Task: estimate the HSE06 on r2SCAN geometries result for a Zn atom (bonded to 5 O; 3.72 Å from the defect) at an O vacancy holding one H (charge -1; as H on metal; the missing O was bonded to 3 In and 1 Ga; nearest metals Ga at 1.5 Å, Zn at 1.9 Å, Ga at 2.2 Å, Zn at 3.2 Å and Ga at 3.3 Å) in amorphous InGaZnO4 (remark: such values missed their lab check; a learned potential made the glass; metals trap two of the electrons, and in HSE06 such forms are almost never as stable as charge +1).
Answer: zinc-67 quadrupolar coupling C_Q 4.2 MHz

Task: estimate the HSE06 on r2SCAN+rVV10 geometries result for a substrate-free HfO2 film with a thickness of 4 cation layers, cut parallel to the (001) plane of the polar Pca21 crystal (polar axis c, with 2 H2O taken up on each face per 26 Å² cell) (remark: this method missed its lab check; it may have no barrier to the lower form; sensitive to the arrangement of H; only metastable; the k-mesh can miss a band edge).
Answer: ionisation energy I from bulk Ev at the surface with positive bound charge 5.22 eV and ionization energy (IE) from the bulk VBM at the face with negative polarization charge 6.02 eV

Q: What does RPBE on r2SCAN geometries give for the recoil ejection of H from the surface of rearranged form of α-cristobalite SiO2(101) with NH2 (kick along the outward normal to the H atom, which has 1 H-N bond to the surface and is outermost, 1.63 nm² cell at 0 K) (remark: not checked against measurements)?
A: The unrelaxed binding energy of H (cost of removal as a neutral atom, all atoms fixed) is 5.01 eV.

Task: estimate the PBEsol on HSE06 geometries result for Ag_Si-H_i in c-Si (charge +1, spin 1/2, about C1 symmetry, nucleus: Si with 3 Si at 2.31 to 2.38 Å and 1 Ag at 2.40 Å, 4.16 Å from the atom with the most spin).
Answer: Voronoi spin population of the atom 0.080 electrons

Task: estimate the r2SCAN on r2SCAN+rVV10 geometries result for a surface Ru atom (bonded to H and 9 Ru; level with the adsorbate-free surface's top heavy atom; one of 2 alike) beside reacted PhSH (split into C6H5S (on Ru) and H (on Ru)) on uncovered (0001) face of ruthenium (coverage 0.99 per nm²) (remark: other products may be lower).
Answer: ground-state Bader charge of Ru 0.06 e, Bader charge on core-ionised Ru, counting the hole's positive charge -0.22 e and highest minus lowest initial-state Ru 3d5/2 core-level shift (CLS) among like atoms 0.09 eV